Simulation summary

Au5Ni2 (space group I4/mmm) (at 2 GPa) was studied in PBEsol+DMFT, where its maximum dynamically screened moment of a d shell in the paramagnetic state equals 0.359 Bohr magnetons, its max. instantaneous d moment equals 1.025 Bohr magnetons and its quasiparticle mass renormalisation equals 2.101.

TiAlO3 (space group R-3) was studied in PBEsol+DMFT, where its maximum dynamically screened moment of a d shell in the paramagnetic state equals 0.629 Bohr magnetons, its max. instantaneous d moment equals 1.360 Bohr magnetons and its quasiparticle mass renormalisation equals 2.178.

CrAu5 (space group Pm) was studied in PBEsol+DMFT, where its maximum dynamically screened moment of a d shell in the paramagnetic state equals 4.426 Bohr magnetons and its max. instantaneous d moment equals 4.497 Bohr magnetons.

SnB2VO6 (space group R-3) (-2.4% uniaxial strain along [0001]) was studied in PBEsol+DMFT, where its maximum dynamically screened moment of a d shell in the paramagnetic state equals 0.997 Bohr magnetons and its max. instantaneous d moment equals 1.528 Bohr magnetons.

Ti2CrCoPt2Al2 (space group Pmmm) (+0.75% uniaxial strain along [100]) was studied in PBEsol+DMFT, where its maximum dynamically screened moment of a d shell in the paramagnetic state equals 0.503 Bohr magnetons, its max. instantaneous d moment equals 1.857 Bohr magnetons and its quasiparticle mass renormalisation equals 1.531.

Within PBEsol+DMFT, Nb6CuAsP (space group P-6) is found to have a maximum dynamically screened moment of a d shell in the paramagnetic state of 0.135 Bohr magnetons, a max. instantaneous d moment of 1.747 Bohr magnetons and a quasiparticle mass renormalisation of 1.114.

Within PBEsol+DMFT, Cu2CrSe4 (space group I-42m) (-1% uniaxial strain along [001]) is found to have a maximum dynamically screened moment of a d shell in the paramagnetic state of 0.122 Bohr magnetons, a max. instantaneous d moment of 1.916 Bohr magnetons and a quasiparticle mass renormalisation of 1.094.

Y3FeAl5 (space group P-62m) was studied in PBEsol+DMFT (remark: not the ground state), where its maximum dynamically screened moment of a d shell in the paramagnetic state equals 1.411 Bohr magnetons, its max. instantaneous d moment equals 2.086 Bohr magnetons and its quasiparticle mass renormalisation equals 2.091.

Within PBEsol+DMFT, TiW3S4Se4 (space group P3m1) is found to have a maximum dynamically screened moment of a d shell in the paramagnetic state of 0.023 Bohr magnetons, a max. instantaneous d moment of 1.491 Bohr magnetons and a quasiparticle mass renormalisation of 1.066.

MoCo7 (space group Pmmm) was studied in PBEsol+DMFT, where its maximum dynamically screened moment of a d shell in the paramagnetic state equals 0.929 Bohr magnetons, its max. instantaneous d moment equals 1.772 Bohr magnetons and its quasiparticle mass renormalisation equals 2.153.

Within PBEsol+DMFT, Co3Pt8 (space group C2/m) (on the lattice of Co3Ni8) is found to have a maximum dynamically screened moment of a d shell in the paramagnetic state of 0.510 Bohr magnetons, a max. instantaneous d moment of 1.461 Bohr magnetons and a quasiparticle mass renormalisation of 1.385.

Within PBEsol+DMFT, Pd4Ni (space group I4/mmm) is found to have a maximum dynamically screened moment of a d shell in the paramagnetic state of 0.700 Bohr magnetons, a max. instantaneous d moment of 1.074 Bohr magnetons and a quasiparticle mass renormalisation of 1.613.